Calculated properties

1. clean NiSi(010) (Pnma setting, b the shortest axis), reaction MoCl5 → MoCl4* + Cl* at a full inhibitor layer of (dimethylamino)trimethylsilane (bound by SiMe3(NMe2) → SiC5H14N* + ½ H2; 0.9 per nm²), 1.13 nm² surface unit cell, gas-phase pressure of 10 Pa: transition-state theory on rev-vdW-DF2//r2SCAN+rVV10 (remark: not checked against measurements; an unconfirmed saddle; the slab has a lower form; with estimated vibrations) log10 of the reactive sticking probability at 400 °C 0.0
2. a-Al2O3 with a surface OH coverage of 7.2 per nm², reaction O-H* + MoOCl4 → O-MoOCl3* + HCl at a full inhibitor layer of bis(dimethylamino)dimethylsilane (bound by SiMe2(NMe2)2 + H* → SiC4H12N* + C2H7N; 1.8 per nm²), 1.11 nm² surface unit cell, gas-phase pressure of 10 Pa: transition-state theory on HSE06-D3(BJ)//r2SCAN+rVV10 (remark: not checked against measurements; from a constrained structure, not a true saddle; one patch of a glass that a learned potential made; the products lie above the transition state; the slab has a lower form; with estimated vibrations) log10 of the reactive sticking probability at 400 °C 0.0
3. gas-phase reaction Si(OCH3)3(CH2CH2CH3) + cyclo[NHSiH2NHSiH2] → Si(OCH3)2(CH2CH2CH3)(cyclo[NSiH2NHSiH2]) + CH3OH, second reactant: a molecular model of a silazane ring of two Si; surface modeled: silicon nitride: transition-state theory with Eckart tunneling on ωB97M-V//ωB97X-D3(BJ) (remark: not checked against measurements; a structure keeps a stray imaginary mode) log10(k_∞/k_coll) at 100 °C -23.4, log10(k_∞/k_coll) at 200 °C -20.0, log10(k_∞/k_coll) at 300 °C -17.8, log10(k_∞/k_coll) at 400 °C -16.1
4. Cu2O(100) with 5.6×10¹⁴ cm⁻² bridging OH (copper native oxide model), reaction [C4H9O3P]H* + Ru(EtCp)2 → [C4H9O3P]Ru(EtCp)* + EtCpH (Ru(EtCp)2 = bis(ethylcyclopentadienyl)ruthenium) at a full inhibitor layer of butylphosphonic acid (bound by BuPO3H2 + OH* → PC4H10O3* + H2O; 5.6 per nm²), 1.43 nm² surface unit cell, gas-phase pressure of 10 Pa: transition-state theory on HSE06-D3(BJ)//r2SCAN+rVV10 (remark: not checked against measurements; a surface atom is drawn up, over an unknown barrier; from a constrained structure, not a true saddle; with estimated vibrations) log10 of the reactive sticking probability at 250 °C -82.5
5. clean (0001) surface of ruthenium, reaction [C2H5S]* + HfCl4 → Cl* + [C2H5S]HfCl3 at a full inhibitor layer of ethanethiol (bound by EtSH → C2H5S* + ½ H2; 6.3 per nm²), less one molecule per cell,, 1.57 nm² surface unit cell, gas-phase pressure of 10 Pa: transition-state theory on optB88-vdW//r2SCAN+rVV10 (remark: not checked against measurements; no saddle was found; the products lie above the transition state; with estimated vibrations) log10 of the reactive sticking probability at 250 °C -9.7
6. a-HfO2 with a surface OH coverage of 6.7 per nm², reaction OH* + nPrCOOH → C4H7O2* + H2O (nPrCOOH = butanoic acid), 1.19 nm² surface unit cell, gas-phase pressure of 10 Pa: transition-state theory on HSE06-D3(BJ)//r2SCAN+rVV10 (remark: r2SCAN+rVV10 missed its lab check on sticking probabilities; an upper limit; no saddle was found; one patch of a glass that a learned potential made; with estimated vibrations) log10 of the reactive sticking probability at 250 °C 0.0
7. SiH2Cl2 + HI → SiHCl2I + H2 (gas-phase protonolysis): transition-state theory with Eckart tunneling on ωB97M-V//ωB97X-D3(BJ) (remark: this method missed its lab check on rates) log10(k_∞/k_coll) at 100 °C -26.3, log10(k_∞/k_coll) at 200 °C -21.4, log10(k_∞/k_coll) at 300 °C -18.3, log10(k_∞/k_coll) at 400 °C -16.0
8. gas-phase insertion MoH2Cp2 + SiH2 → MoH(SiH3)Cp2: transition-state theory with Eckart tunneling on ωB97M-V//ωB97X-D3(BJ) (remark: this method missed its lab check on rates; in ωB97M-V at 300 °C it's limited by collisions, so only an upper bound; overstated, as the saddle lies below the reactants; may be far slower at low pressure) log10(k_∞/k_coll) at 100 °C 0.0, log10(k_∞/k_coll) at 200 °C 0.0, log10(k_∞/k_coll) at 300 °C -0.1, log10(k_∞/k_coll) at 400 °C -0.4